LDA predicts that B1 neptunium monosulfide (+2.4% biaxial strain parallel to (001), zero out-of-plane strain) has a net magnetic moment μ of 1.90 μ_B/atom. HSE06 gives copper metavanadate (P-1, triclinic) (ε_biax = -0.8% in the (001) plane) a net magnetic moment μ of 0.11 μ_B/atom. HSE06 gives Tl2MnSnTe4 (I-42m, tetragonal) (ε_biax = -2% in the (001) plane) a net magnetic moment μ of 0.00 μ_B/atom. TM predicts that FeNi2B (Pnma, orthorhombic) (+1.5% biaxial strain parallel to (001), zero out-of-plane strain) has a net magnetic moment μ of 0.73 μ_B/atom. MN15 gives CrGaF6 (R-3) a net magnetic moment μ of 0.38 μ_B/atom. r2SCAN predicts that V2GaS4 (Fd-3m) (remark: not the ground state) has a net magnetic moment μ of 0.70 μ_B/atom. WC predicts that MnCo (Pm-3m, cubic) (+4.5% [001] uniaxial strain, lateral dimensions fixed) has a net magnetic moment μ of 2.01 μ_B/atom. PBEsol gives CoCd2 (Fddd, orthorhombic) a net magnetic moment μ of 0.36 μ_B/atom. mBEEF predicts that MnSn2 (I4/mcm) (+1.2% biaxial strain in the (110) plane) has a net magnetic moment μ of 1.17 μ_B/atom. PBEsol gives FeCo2Ni (I-4m2, tetragonal) (ε_biax = +1.6% in the (001) plane) a net magnetic moment μ of 1.58 μ_B/atom. r²SCAN+rVV10 gives Ti2Re2S3Te5 (P3m1, trigonal) (remark: doubtful) a net magnetic moment μ of 0.07 μ_B/atom. r2SCAN predicts that MnWC2 (P6_3/mmc, hexagonal) (at the lattice parameters of MnWN2) has a net magnetic moment μ of 0.75 μ_B/atom.